Computed values

PET-OMat-S (machine-learned potential) predicts that WMoIrCo (Pmmm, orthorhombic) ((001)-plane biaxial strain: +2.4%) has an energy difference ΔE with respect to the unstrained lattice of 20.16 meV atom⁻¹ and a direction-averaged in-plane stress σip (positive for tension) of 9.379 GPa.
DFT-PBEsol predicts that GaAlSSe2 (Cc, monoclinic) (under biaxial strain of -4.5% in the (001) plane, other dimensions fixed) has an energy difference ΔE with respect to the unstrained lattice of 30.70 meV atom⁻¹ and a direction-averaged in-plane stress σip (positive for tension) of -5.413 GPa.
r2SCAN+D4 gives CaO (P6_3/mmc, hexagonal) ((0001)-plane biaxial strain: +0.75%) an energy difference ΔE with respect to the unstrained lattice of 1.334 meV atom⁻¹ and a direction-averaged in-plane stress σip (positive for tension) of 2.064 GPa.
DFT-PBEsol gives CeSnO4 (P4/mmm) (-4.5% biaxial strain in the (001) plane, other dimensions held) an energy difference ΔE with respect to the unstrained lattice of 84.80 meV atom⁻¹ and a direction-averaged in-plane stress σip (positive for tension) of -26.88 GPa.
DFT (r2SCAN) predicts that Ca2Co2BSi (Immm, orthorhombic) ((100)-plane biaxial strain: -3%) (remark: doubtful) has an energy difference ΔE with respect to the unstrained lattice of 15.53 meV atom⁻¹.
CHGNet 0.3.0 (machine-learned potential) gives Ga3AlN4 (I-42m, tetragonal) (uniaxially strained by -4.5% along [001], zero transverse strain) an energy difference ΔE with respect to the unstrained lattice of 18.14 meV atom⁻¹ and a longitudinal stress in uniaxial tension (+) or compression (−) of -11.08 GPa.
PET-MAD-S 1.6 (machine-learned potential) gives MgZnSe2 (P-4m2, tetragonal) (shear strain of +1.5% between the [100] and [001] directions) an energy difference ΔE with respect to the unstrained lattice of 0.667 meV atom⁻¹ and a shearing stress (τ) of 0.523 GPa.
DFT-PBEsol predicts that Cs2Cu2Cl2IBr (Amm2, orthorhombic) (uniaxially strained by +4.5% along [001], zero transverse strain) has an energy difference ΔE with respect to the unstrained lattice of 4.548 meV atom⁻¹ and a longitudinal stress in uniaxial tension (+) or compression (−) of 0.953 GPa.
DFT (r2SCAN) predicts that β-Si3N4 ((0001)-plane biaxial strain: +1%) has an energy difference ΔE with respect to the unstrained lattice of 3.790 meV atom⁻¹ and a direction-averaged in-plane stress σip (positive for tension) of 5.777 GPa.
DFT-PBEsol gives FrKI2 (R-3m, rhombohedral) ((0001)-plane biaxial strain: +1.5%) an energy difference ΔE with respect to the unstrained lattice of 0.813 meV atom⁻¹ and a direction-averaged in-plane stress σip (positive for tension) of 0.169 GPa.
DFT-PBEsol predicts that rutile SnO2 (shear strain of +2.4% between the [001] and [110] directions) has an energy difference ΔE with respect to the unstrained lattice of 1.960 meV atom⁻¹ and a shearing stress (τ) of 2.149 GPa.
DFT (r2SCAN) predicts that wurtzite SiC (uniaxially strained by +1.6% along [1-100], zero transverse strain) has an energy difference ΔE with respect to the unstrained lattice of 4.261 meV atom⁻¹ and a longitudinal stress in uniaxial tension (+) or compression (−) of 8.285 GPa.
PET-OMat-S (machine-learned potential) gives Ti2Pd2GeSi (R3m, rhombohedral) (under biaxial strain of +2.4% in the (0001) plane, other dimensions fixed) an energy difference ΔE with respect to the unstrained lattice of 19.35 meV atom⁻¹ and a direction-averaged in-plane stress σip (positive for tension) of 6.927 GPa.
PET-OMAD-S (machine-learned potential) predicts that BaAg2Sn2 (I4/mmm, tetragonal) ((100)-plane biaxial strain: -0.75%) has an energy difference ΔE with respect to the unstrained lattice of 0.948 meV atom⁻¹ and a direction-averaged in-plane stress σip (positive for tension) of -0.783 GPa.
SCAN predicts that SnSiGe2 (P-4m2, tetragonal) (under biaxial strain of -2.25% in the (001) plane, other dimensions fixed) has an energy difference ΔE with respect to the unstrained lattice of 13.37 meV atom⁻¹ and a direction-averaged in-plane stress σip (positive for tension) of -3.991 GPa.
MACE-MPA-0+D3(BJ) (machine-learned potential) gives Sb2SSeTe (P2_1/m, monoclinic) ((010)-plane biaxial strain: +2%) an energy difference ΔE with respect to the unstrained lattice of 3.759 meV atom⁻¹ and a direction-averaged in-plane stress σip (positive for tension) of 1.011 GPa.